Calculated properties

ClSZr (space group Pmmn) / DFT (r2SCAN) / volume: 23.3 A^3/atom